Computed values

ReU₂Si₃ in P6₃/mmc | r²SCAN | resistivity times mean free path along worst axis: 29.1 ×10⁻¹⁶ Ω m² | spin polarisation of current: 34 %
CsCuAm2Se4 in Cmcm | r2SCAN+rVV10 | resistivity times mean free path along worst axis: 99.7 ×10⁻¹⁶ Ω m² | spin polarisation of current: 100 %